Simulation summary

* H-terminated Si(110) with one H per top-layer Si atom, etch step I(g) → I (on its neighbour Si), with the surface's Si-Si parted (the first reaction of I• near the Si-Si chain bond of (*Si)(*SiH)2SiI), surface unit cell of 1.25 nm²: HSE06-D3(BJ)//r2SCAN+rVV10 with a CCSD(T) cluster correction (remark: not checked against measurements; without the halogen atom's spin-orbit coupling) initial-state adsorption energy E_ads (negative values indicate binding) -0.29 eV, reaction energy ΔEr from the isolated reactants to the product -0.26 eV